GGA-PBEsol run on U3Ru2NiAl3 (No. 157), neutral hydrogen at an interstitial site (H(i)), 27-atom cell, from the pure elements finished: E_f = -0.22 eV
r²SCAN+rVV10 run on La2BiFeO6 (No. 146), neutral copper at an interstitial site (Cu(i)), 30-atom cell, from the pure elements finished: E_f = 2.12 eV
PET-OMAD-S (machine-learned potential) run on LiSn2BiSe4 (No. 10), neutral antisite bismuth on the lithium sublattice (Bi(Li)), 32-atom cell, from the pure elements finished: E_f = 1.88 eV
r²SCAN run on ordered Ni2Ge0.5Si0.5 (No. 99), neutral nickel vacancy (V(Ni)) (5-fold site), 24-atom cell, from the pure elements finished: E_f = 0.91 eV
GGA-PBEsol run on Cd5Zn3S7Te (No. 8), neutral cadmium vacancy (V(Cd)) (site 2 of 3), 32-atom cell, from the pure elements (remark: doubtful) finished: E_f = 3.11 eV
r²SCAN run on Ba2Zr3O8 (No. 12), neutral lithium at an interstitial site (Li(i)), 26-atom cell, from the pure elements finished: E_f = 1.08 eV
GGA-PBEsol run on Na2Te3Mo3O16 (No. 5), neutral native sodium interstitial (Na(i)), 24-atom cell, from the pure elements (remark: doubtful: the cell isn't fully relaxed) finished: E_f = -0.30 eV
GGA-PBEsol run on CdZn7Se2Te6 (Pmm2), neutral Zn vacancy (site 4 of 5), 32-atom cell, from the pure elements finished: E_f = 2.35 eV
GGA-PBEsol run on Hf3WO8 (No. 3), neutral oxygen vacancy (V(O)) (site 1 of 4), 24-atom cell, from the pure elements finished: E_f = 5.48 eV
GGA-PBEsol run on ordered Ta0.5Nb0.5Pt7 (No. 123), neutral platinum vacancy (V(Pt)) (site 5 of 5), 32-atom cell, from the pure elements finished: E_f = 1.67 eV
GGA-PBEsol run on Ti5Mo3N4 (No. 25), neutral nitrogen vacancy (V(N)) (next to 5 Mo and 1 Ti), 24-atom cell, from the pure elements finished: E_f = 2.21 eV
r²SCAN run on VNbMo2O10 (P4mm), neutral Nb interstitial, 28-atom cell, from the pure elements finished: E_f = -0.71 eV
MACE-MPA-0 (machine-learned potential) run on Pt5Zn3 (No. 65), neutral zinc vacancy (V(Zn)) (next to 10 Pt and 2 Zn), 32-atom cell, Pt-rich finished: E_f = 0.86 eV
GGA-PBEsol run on MgGa12 (No. 204), neutral native gallium interstitial (Ga(i)), 26-atom cell, Mg-rich finished: E_f = 0.83 eV
HSE run on TiCuAl (Amm2), neutral Ti vacancy (next to 5 Al, 7 Cu and 4 Ti), 36-atom cell, from the pure elements (remark: doubtful: it includes the strain energy of another functional's geometry) finished: E_f = 2.94 eV
PET-OMAD-S+D3(BJ) (machine-learned potential) run on ordered HfSe1.4Te0.6 (No. 8), neutral native tellurium interstitial (Te(i)), 30-atom cell, from the pure elements finished: E_f = 2.58 eV
r²SCAN+D3(BJ) run on ZrTaSn2S8 (P2/m), neutral Sn interstitial, 24-atom cell, from the pure elements finished: E_f = 1.38 eV
r²SCAN+rVV10 run on Cu2InAlSSe3 (No. 1), neutral xenon at an interstitial site (Xe(i)), 40-atom cell, from the pure elements (remark: doubtful: it includes the strain energy of another functional's geometry) finished: E_f = 4.43 eV
HSE run on LiZnCl3, neutral chlorine vacancy (V(Cl)) (4-fold site) in a sheet, 40-atom cell, from the pure elements (remark: doubtful: it includes the strain energy of another functional's geometry) finished: E_f = 3.86 eV
r²SCAN+SOC run on ZrTa2 (No. 227), neutral hydrogen at an interstitial site (H(i)), 24-atom cell, Ta-rich (remark: doubtful: it includes the strain energy of another functional's geometry) finished: E_f = -1.01 eV
GGA-PBEsol run on Sr4GeS5 (I4), neutral S vacancy (6-fold site), 40-atom cell, from the pure elements finished: E_f = 4.14 eV
PET-OMat-S (machine-learned potential) run on pseudo-hollandite TlCr5S8, neutral sulfur vacancy (V(S)) (site 3 of 4), 28-atom cell, from the pure elements (remark: not the ground state) finished: E_f = 2.31 eV
MACE-MPA-0 (machine-learned potential) run on In2Al2AsSb3 (No. 115), neutral aluminum vacancy (V(Al)), 32-atom cell, from the pure elements finished: E_f = 1.75 eV
PET-MAD-S 1.6 (machine-learned potential) run on La5Ir2Sb (No. 69), neutral antimony vacancy (V(Sb)), 32-atom cell, from the pure elements finished: E_f = 3.41 eV
r²SCAN run on Mg5Ni3O8 (R-3m), neutral Mg vacancy (site 3 of 3), 32-atom cell, from the pure elements (remark: doubtful: two programs disagree under PBEsol) finished: E_f = 5.90 eV
HSE run on Al3P2Sb (Imm2), neutral Sb-on-P antisite, 54-atom cell, from the pure elements (remark: doubtful: it includes the strain energy of another functional's geometry) finished: E_f = 1.16 eV
r²SCAN run on Fe3PtNi4 (No. 139), neutral platinum vacancy (V(Pt)), 32-atom cell, from the pure elements finished: E_f = 2.77 eV
MACE-MPA-0 (machine-learned potential) run on Mg14CrGa (No. 187), neutral magnesium vacancy (V(Mg)) (next to 12 Mg), 32-atom cell, from the pure elements finished: E_f = 0.71 eV
r²SCAN+SOC run on PtPdTe2Se2 (Pc), neutral Pd-on-Te antisite (next to 1 Pd, 2 Pt and 1 Se), 24-atom cell, from the pure elements (remark: doubtful: it includes the strain energy of another functional's geometry) finished: E_f = 0.49 eV
MS-PBEl run on La3SeO3 (No. 148), neutral oxygen vacancy (V(O)), 28-atom cell, from the pure elements (remark: doubtful: it includes the strain energy of another functional's geometry) finished: E_f = 6.20 eV
PET-MAD-S 1.6 (machine-learned potential) run on TiMo3Te8 (No. 25), neutral molybdenum vacancy (V(Mo)) (site 2 of 3), 24-atom cell, from the pure elements (remark: doubtful: it includes the strain energy of another functional's geometry) finished: E_f = 2.99 eV
PET-OMat-S (machine-learned potential) run on Ga6As5Sb (No. 156), neutral arsenic vacancy (V(As)) (site 1 of 5), 36-atom cell, from the pure elements finished: E_f = 2.31 eV